We ran r²SCAN on Li2Ni12P7 [P-6] and found that its states at the Fermi level is 0.52 per eV per atom.
When Ni6RhV [Amm2] is calculated with r²SCAN, the states at the Fermi level is 1.23 per eV per atom.
When Ir19Si12Y5 [P-62m] is calculated with r²SCAN, the states at the Fermi level is 0.25 per eV per atom.
When Cu3Se2 [P-421m] is calculated with r²SCAN, the states at the Fermi level is 0.77 per eV per atom.
We ran r²SCAN on GaLa2Pd9 [Cmmm] and found that its states at the Fermi level is 0.42 per eV per atom.
When GaIn [Pmmm] is calculated with r²SCAN, the states at the Fermi level is 0.39 per eV per atom.
We ran r²SCAN on AgPd2Y4 [R-3m] and found that its states at the Fermi level is 0.63 per eV per atom.
When GaSm [Cmcm] is calculated with r²SCAN, the states at the Fermi level is 0.68 per eV per atom.
When Se3Ta2 [C2/m] is calculated with r²SCAN, the states at the Fermi level is 0.33 per eV per atom.
We ran r²SCAN on Fe6Ga2Al [C2/m] and found that its states at the Fermi level is 0.32 per eV per atom.
We ran r²SCAN on AuSc [Pnma] and found that its states at the Fermi level is 0.89 per eV per atom.
When Mg8PtAu2 [C2/m] is calculated with r²SCAN, the states at the Fermi level is 0.33 per eV per atom.